DFT results

r²SCAN predicts that the Mg₂SnGeN₄(110) surface (Pmn2₁) has a surface energy per unit area of 1.70 J/m².

r²SCAN gives the BaGe₃(101̄2) surface (P6₃/mmc) a work function of 3.56 eV.

r²SCAN gives TaWMo₂ (Fm3̄m) a magnetic moment per atom of 0.00 μ_B/atom.

HSE06+D3 gives AgAlP₂S₆ (Pbca) a formation enthalpy of -0.49 eV/atom.

r²SCAN predicts that TiBeSi (P63/mmc) (spin-orbit: if heavy) has a ρ_ph(300 K) along the best-conducting direction (r2SCAN, SOC-corrected where applicable) of 10.64 μΩ cm, a resistivity anisotropy ρ_max/ρ_min (r2SCAN, with any spin-orbit correction) of 1.42, a Ziman resistivity ρ_e-ph at T = 77 K (r²SCAN plus SOC correction, if any) of 0.98 μΩ cm, a phonon-limited TCR at 300 K of 0.436 % per K, a Drude momentum relaxation time of electrons at 300 K in r2SCAN, with any spin-orbit coupling correction included of 32.5 fs and a r2SCAN plasma energy including any spin-orbit correction of 3.37 eV.

r²SCAN gives the Sn₆SiO₈(331) surface (F4̄3m) a surface energy per unit area of 0.42 J/m².

r²SCAN predicts that the (010) surface of Ca2Ga2O5 (Ima2) has an E_vac − E_VBM of 6.23 eV.

r²SCAN predicts that Rh₄BeSi₂ (Pnma) has a pressure derivative of the highest zone-centre vibrational frequency of 3.21 cm⁻¹ per GPa, a −∂ln ω/∂ln V of the highest-frequency phonon at Γ of 1.67, a pressure coefficient of the highest-frequency Raman mode of 3.22 cm⁻¹ per GPa, a γ_min for Γ-point modes with ω > 50 cm⁻¹ of 1.16, a bulk modulus under hydrostatic pressure of 230 GPa and a highest Γ-point phonon frequency without LO–TO splitting of 441 cm-1.